DFT results

Q: What does B3LYP-D4/C-PCM give for the Si–O bond-breaking step in the wet etching of SiO₂ (modeled by the Si(OH)₃-OSi(OH)₃ cluster) by aqueous HF with H₃PO₄ (3 further explicit waters, etchant at 1 mol/L, its parts already together, associative path) (remark: this method missed its lab check)?
A: The Gibbs energy rise at 25 °C (between the two points that set ωB97M-V's barrier) is 39.5 kJ/mol.

Q: What does r2SCAN + SOC + Boltzmann transport with a constant mean free path give for LuRu3B2 (P6/mmm) (r2SCAN structure) (remark: not checked against measurements)?
A: The transverse orbital magnetoresistance Δρ/ρ (averaged over three axes, with field times mean free path at 100 T nm) is 1.5 %, the transverse orbital magnetoresistance Δρ/ρ (averaged over three axes, with field times mean free path at 1000 T nm) is 37 %, the longitudinal orbital magnetoresistance Δρ/ρ (averaged over three axes, with field times mean free path at 100 T nm) is 0.73 % and the longitudinal orbital magnetoresistance Δρ/ρ (averaged over three axes, with field times mean free path at 1000 T nm) is 15 %.

Task: estimate the binary-encounter-Bethe (BEB) theory on Hartree-Fock orbitals with an ωB97M-V threshold result for gaseous HONO (name: nitrous acid) (remark: not checked against measurements).
Answer: total electron-impact ionization cross section at 12 eV 0.0245 Å², total electron-impact ionization cross section at 15 eV 0.217 Å², total electron-impact ionization cross section at 20 eV 0.759 Å², total electron-impact ionization cross section at 30 eV 2.08 Å², total electron-impact ionization cross section at 50 eV 3.55 Å² and total electron-impact ionization cross section at 70 eV 4.15 Å²

Task: estimate the B2GP-PLYP-D3(BJ)//ωB97X-D3(BJ) result for the gas-phase dissociation B(vinyl)Cl2 → B(vinyl)Cl + Cl (remark: not checked against measurements).
Answer: bond dissociation energy at 0 K 5.14 eV

Task: estimate the r2SCAN-D4//ωB97X-D3(BJ) result for the gas-phase dissociation Fe(CO)4(NCMe) → Fe(CO)4 + MeCN (NCMe: acetonitrile) (remark: not checked against measurements; the double hybrid and the other functionals disagree; a ground state's spin is unsure).
Answer: bond dissociation energy at 0 K 1.16 eV

Q: What does r²SCAN give for O vacancy in amorphous In–Ga–O with a cation ratio In:Ga of 1:5 (180-atom sample no. 5, Fermi level at the conduction band minimum, against ½O2) (remark: a learned potential made the glass; not checked against measurements; corrected for the glass's own relaxation)?
A: The formation energy at the most stable site (charge +2) is 2.81 eV and the formation energy at the most stable site (charge 0) is 2.79 eV.

Task: estimate the harmonic transition-state theory on rev-vdW-DF2 result for bond scission in Mo(NH)F₂* to give MoF₂* and NH* on a β-Mo₂N(001) slab terminated by Mo and N atoms (remark: this method missed its lab check on barriers).
Answer: log10 of the forward rate constant in s⁻¹ (200 °C) 0.6, log10 of the forward rate constant in s⁻¹ (300 °C) 2.9, log10 of the forward rate constant in s⁻¹ (400 °C) 4.5 and log10 of the backward rate constant in s⁻¹ (300 °C, per site at unit coverages) 4.2

Task: estimate the r2SCAN+rVV10 result for a defect associate of a vacant Al site and O replacing N at the 180° (10-10) domain boundary in wurtzite-type AlN (the zigzag inversion boundary IDB*, charge -2, defect at (0.333, 0.667, 0) and (-0.333, 0.333, 0) of the non-polar parent's cell, one defect per 93 Å² of wall, wall moving held flat) (remark: not checked against measurements).
Answer: barrier for the same area of wall without the defect 3.109 eV

Q: What does ωB97M-V/SMD//B3LYP-D4 give for the aqueous cleavage of the Si-Br bond of SiH(SiH3)2-Br (a cluster model of silicon after a halogen's etch) by HF (3 further explicit waters, etchant at 1 mol/L, direct path with no adduct) (remark: this method missed its lab check; in ωB97M-V/SMD it lies below a neighboring minimum, so is no barrier from that side)?
A: The Gibbs energy of the transition state relative to the separated reactants (Si-F forms, Si-Br breaks and 2 H transfers, 25 °C) is 27.0 kJ/mol.

Q: What does r2SCAN+rVV10 give for N₂H₄ adsorbate on clean α-quartz SiO₂(0001), siloxane-terminated (coverage 0.70 per nm², intact)?
A: The deformation energy of the surface is 0.94 eV, the deformation energy of the adsorbate is 0.13 eV, the interaction energy of the deformed adsorbate and surface is -1.47 eV, the nonlocal dispersion term of the adsorption energy is -0.19 eV, the zero-point energy change on adsorption is 0.11 eV and the highest harmonic wavenumber of the adsorbate is 3527 cm-1.

Q: What does transition-state theory on r2SCAN+rVV10 give for the reaction O-H* + Hf(NMe2)4 → O-Hf(NMe2)3* + HNMe2 (Hf(NMe2)4 = tetrakis(dimethylamido)hafnium) at a full inhibitor layer of butylphosphonic acid (bound by BuPO3H2 + OH* → PC4H10O3* + H2O; 3.3 per nm²), less one molecule per cell, on amorphous HfO₂ with 6.7 OH per 100 Å² of surface (1.19 nm² cell, gas at 10 Pa) (remark: not checked against measurements; one patch of a glass that a learned potential made; other bonds change too; with estimated vibrations)?
A: The log10 of the reverse rate constant in s⁻¹ (250 °C) is -1.7.

Task: estimate the r2SCAN+rVV10 with HSE06 band edges result for P on S's site in 2H-WS2 (P63/mmc) (remark: this method missed its lab check).
Answer: highest stable charge 0.00 e and lowest stable charge -1 e

Q: What does rev-vdW-DF2 give for the dissociation of adsorbed CoH(PF₃)₂ into adsorbed Co(PF₃)₂ and H on Co(0001) (remark: this method missed its lab check)?
A: The activation barrier from the adsorbed reactant is 0.37 eV.

Task: estimate the r²SCAN result for a Zn atom (bonded to 4 O; 2.67 Å from the defect) at an O vacancy holding one H (charge -1; as H on metal; the missing O was bonded to 1 In, 1 Ga and 2 Zn; nearest metals Ga at 1.9 Å, In at 2.2 Å, Zn at 2.2 Å, Zn at 2.7 Å and Zn at 3.6 Å) in a-InGaZnO₄ model prepared by cooling at 270 K/ps (remark: not checked against measurements; a learned potential made the glass; it may ionize in a larger cell; metals trap two of the electrons, and in HSE06 such forms are almost never as stable as charge +1; without the cell's charged background, about 0.2 eV higher per unit of positive charge; with the core hole its sign may differ).
Answer: initial-state Zn 1s binding-energy shift (relative to its element's mean in the defect-free film) 0.00 eV and initial-state Zn 1s binding-energy shift (relative to the same atom without the defect) 0.06 eV

Q: What does PBEsol on r2SCAN+rVV10 geometries give for a free-standing (10-10) film of 12 cation layers cut from α (corundum, R-3c) Al2O3 (indexed on a 4.8 × 4.8 × 13.0 Å cell, at -2% biaxial strain, bare) (remark: not checked against measurements)?
A: The surface energy (mean of both faces, relative to the equally strained crystal) is 2.19 J/m², the energy relative to the bulk α (corundum, R-3c) phase without strain is 378.6 meV per cation, the energy of the equally strained crystal that it was cut from relative to the bulk α (corundum, R-3c) phase without strain is 41.3 meV per cation and the magnitude of the difference between its faces' vacuum levels is 0.00 eV.

Q: What does HSE06 at r2SCAN's lattice give for S on N's site next to interstitial H in wurtzite GaN (P63mc) (charge 0, Cs symmetry)?
A: The bond length H-Ga (the shortest at the defect) is 1.621 Å.

Q: What does B3LYP-D4/C-PCM give for the third transition state in the aqueous cleavage of the Si-H bond of SiH(SiH3)2-H (a cluster model of silicon) by OH⁻ (2 further explicit waters, etchant at 1 mol/L, associative path; at this point: H transfer)?
A: The Si-H distance (bond to the leaving group) is 3.379 Å and the magnitude of the imaginary frequency is 1114 cm-1.

Q: What does r2SCAN+rVV10//rev-vdW-DF2 give for the step from cyclo[C(CH(CH₃)₂)CH(O)CHC(CH₂)CHCH]* and O* (initial state) to cyclo[C(C(CH₃)₂)CH(O)CHC(CH₂)CHCH]* and OH* (final state) on the Ru(0001) facet (remark: the same calculation in rev-vdW-DF2 missed its lab check)?
A: The activation barrier from the separately adsorbed reactants is 1.83 eV.

Q: What does rev-vdW-DF2 give for loss of one H atom from adsorbed CHOH to the surface, forming COH* and H*, on Si-terminated TaSi₂(10-12) (remark: this method missed its lab check; the surface itself rearranges)?
A: The activation barrier from the adsorbed reactant is 0.67 eV.

Task: estimate the r2SCAN+rVV10 result for a free-standing (011) film of 12 cation layers cut from polar orthorhombic (Pca21) Hf0.5Zr0.5O2 (polar axis c, Hf and Zr in alternate planes, with 1 × (F⁻ added on the positive face and O replaced by F on the negative face) per 37 Å² cell) (remark: not checked against measurements).
Answer: mean bond length of F bound to 2 cations (at the polarization's negative face) 2.20 Å, mean Bader charge of F bound to 2 cations (at the polarization's negative face) -0.79 e, mean bond length of O bound to 2 cations (at the polarization's negative face) 2.03 Å, mean Bader charge of O bound to 2 cations (at the polarization's negative face) -1.28 e, mean bond length of O bound to 3 cations (at the polarization's negative face) 2.11 Å and mean Bader charge of O bound to 3 cations (at the polarization's negative face) -1.31 e

Task: estimate the HSE result for the (Oᵢ–Fᵢ) defect complex in Si (charge 0, spin 1/2, about Cs symmetry, nucleus: F with 1 Si at 1.63 Å, part of the defect, 2.4 Å from the atom with the most spin) (remark: this charge is never the stable one; in a test radical the isotropic part was over 25% off the all-electron value).
Answer: isotropic ¹⁹F hyperfine coupling a 260 MHz and axial ¹⁹F hyperfine coupling b (A∥ = a + 2b) 30.7 MHz

Q: What does r2SCAN with HSE06 band edges give for Cu(Pb) in Pb₂ZrTiO₆ (R3m) (on the 3a site with 9 O neighbours at a mean 2.77 Å) (remark: a charge may not be stable; a lower state may be missing; the carriers may be the host's own; a further charge may be stable; this method missed its lab check)?
A: The lowest stable charge is -3 e.

Task: estimate the r2SCAN with HSE06 band edges result for Fᵢ in wurtzite BeO (remark: a lower state may be missing).
Answer: zero phonon line (electron capture at charge 0) 6.42 eV, relaxation energy (electron capture at charge 0) 2.85 eV, mean phonon energy (electron capture at charge 0) 89 meV, lower bound on the Huang Rhys factor (electron capture at charge 0) 31.9, classical barrier to nonradiative capture (electron capture at charge 0) 1.12 eV and emission width at 300 K (electron capture at charge 0) 1.23 eV

Q: What does r2SCAN+rVV10 give for planar-constrained hexagonal h-GaN with 41.7% of the cations replaced by Y (stress-free, one quasi-random Ga28Y20N48 cell)?
A: The volume per cation site is 27.20 Å³ and the c/a ratio is 1.326.

Q: What does LAK with a full core hole on r2SCAN geometries give for an O atom (neighbours Ga at 1.90 Å (which has 4 O), Zn at 1.96 Å (3 O), Zn at 2.03 Å (5 O), Zn at 2.07 Å (3 O); 2.93 Å from the defect) at an O vacancy (charge 0; the missing O was bonded to 1 Ga and 3 Zn; nearest metals Ga at 1.6 Å, Zn at 1.6 Å, Zn at 1.9 Å, Zn at 2.5 Å and Zn at 3.3 Å) in non-crystalline In–Ga–Zn oxide with [In]:[Ga]:[Zn] = 1:3:6 (remark: such values missed their lab check; a learned potential made the glass)?
A: The shift of the onset of the O K-edge absorption (relative to the same atom without the defect) is -0.34 eV and the shift of the centroid of the O K-edge absorption (relative to the same atom without the defect) is 0.06 eV.

Q: What does HSE06 on r2SCAN geometries give for an O atom (bonded to 1 In, 1 Ga and 2 Zn; 3.75 Å from the defect) at interstitial H (charge +1; as a hydroxyl; nearest metals Zn at 2.5 Å, Zn at 2.5 Å, In at 2.7 Å, Zn at 2.7 Å and In at 3.0 Å) in non-crystalline In–Ga–Zn oxide with [In]:[Ga]:[Zn] = 2:1:3 (remark: such values missed their lab check; a learned potential made the glass)?
A: The quadrupole coupling C_Q of ¹⁷O is 2.34 MHz.

Task: estimate the r2SCAN+rVV10//rev-vdW-DF2 result for the dissociation of adsorbed SiHBr into adsorbed SiH and Br on Mo(321) (remark: not checked against measurements).
Answer: reaction energy (each species adsorbed separately) -1.28 eV

Q: What does HSE06 on r2SCAN+rVV10 geometries give for polar orthorhombic (Pca21) Hf0.5Zr0.5O2 with La on 6.25% of the cation sites and compensating vacancies on 1.56% of the O sites ((001) film at +1% biaxial strain, one quasi-random Hf15Zr15La2O63 cell) (remark: not checked against measurements)?
A: The calculated band gap (counting any defect levels) is 4.97 eV.

Task: estimate the DFT-LDA result for polar orthorhombic (space group No. 29) ZrO₂ co-substituted with La (3.12% of cation sites) and Al (3.12% of cation sites) plus compensating O-site vacancies (1.56% of O sites) (stress-free, one quasi-random Zr30LaAlO63 cell, uniform polarization reversal with the polar and spacer layers swapping roles) (remark: not checked against measurements).
Answer: energy of the reversed state relative to the start, with the dopants left in place 18.5 meV per formula unit and spontaneous polarization (half the charge switched along c) 49.9 μC/cm²

Q: What does HSE give for W_Ga with an additional F near the a-SiO₂/a-InGaZnO₄ interface, model 2 (6.8 Å into the amorphous InGaZnO4 from interface 1) (remark: one site in one model; includes a wider rearrangement of the stack; not checked against measurements)?
A: The binding energy (positive if bound) relative to interstitial F 7.0 Å into the amorphous InGaZnO4 (Fermi level at the VBM of amorphous InGaZnO4) is -2.27 eV, the binding energy (positive if bound) relative to interstitial F 7.0 Å into the amorphous InGaZnO4 (Fermi level at mid-gap of amorphous InGaZnO4) is 0.81 eV and the binding energy (positive if bound) relative to interstitial F 7.0 Å into the amorphous InGaZnO4 (Fermi level at the CBM of amorphous InGaZnO4) is 0.81 eV.

Q: What does scalar-relativistic r2SCAN give for a neutral K atom interacting with a neutral Ca atom in vacuum (lowest electronic state found, spin-unrestricted)?
A: The net number of unpaired spins (3.25 Å apart) is 1, the net number of unpaired spins (3.5 Å apart) is 1 and the net number of unpaired spins (3.75 Å apart) is 1.

Task: estimate the r2SCAN ΔSCF result for the (S(O)–S(O)) defect complex in ZnO (charge +2, atom: Zn with 2 O at 1.85 to 1.86 Å, 2 S at 2.38 Å and 1 Zn at 2.64 Å, 2.4 Å from the defect) (remark: such values missed their lab check, which had only other elements).
Answer: core-level Zn 2p binding-energy shift (relative to the perfect crystal) 1.91 eV, initial-state part of the Zn 2p shift (relative to the perfect crystal) 2.66 eV and final-state (screening) part of the Zn 2p shift (relative to the perfect crystal) -0.75 eV